PBE+U gives KLi4VO5 in P-1 a largest spin moment on one atom of 0.000 μB.

PET-OMat-S (machine-learned potential) gives HfTi2 in C2/m (+1.2% uniaxial strain along [001]) an energy relative to the unstrained cell of 0.985 meV/atom and a uniaxial stress, positive in tension of 1.335 GPa.